First-principles data

orthorhombic BrClLuScTe₂ [Pmm2] / SevenNet-l3i5+D3(BJ) (machine-learned potential) / minimum optical phonon frequency ω_min at the Γ point (imaginary modes negative) 37.84 cm-1